{"compound": "Pt2SSeTe2", "space_group": "#156", "method": "optB88-vdW", "density of states N(E) averaged over approximately EF ± 0.2 eV [states/eV per atom]": 0.306}
{"compound": "Ta4GeC3", "space_group": "#215", "method": "vdW-DF", "density of states N(E) averaged over approximately EF ± 0.2 eV [states/eV per atom]": 0.367}
{"compound": "cobalt monoboride (CoB)", "space_group": "#194", "method": "DFT (PBEsol)", "density of states N(E) averaged over approximately EF ± 0.2 eV [states/eV per atom]": 0.195, "average vF [10⁵ m/s]": 5.310}
{"compound": "LiYTa", "space_group": "P63/mmc", "method": "LDA+U", "density of states N(E) averaged over approximately EF ± 0.2 eV [states/eV per atom]": 1.252}
{"compound": "Ta2Hf2CN3", "space_group": "#187", "method": "DFT (PBEsol)", "density of states N(E) averaged over approximately EF ± 0.2 eV [states/eV per atom]": 0.329}
{"compound": "Ru2IrNi", "space_group": "#10", "system": "20 GPa", "method": "DFT (PBE)", "density of states N(E) averaged over approximately EF ± 0.2 eV [states/eV per atom]": 1.171, "average vF [10⁵ m/s]": 4.024}
{"compound": "WVC2", "space_group": "#25", "system": "(100) plane strained biaxially by -0.75%", "method": "DFT (PBE)", "density of states N(E) averaged over approximately EF ± 0.2 eV [states/eV per atom]": 0.735, "average vF [10⁵ m/s]": 2.994, "E(ε) − E(0) [meV per atom]": 2.467, "⟨σ∥⟩ (tension positive) [GPa]": -5.217}
{"compound": "MoFeB8", "space_group": "C2/m", "method": "TPSS", "density of states N(E) averaged over approximately EF ± 0.2 eV [states/eV per atom]": 0.094}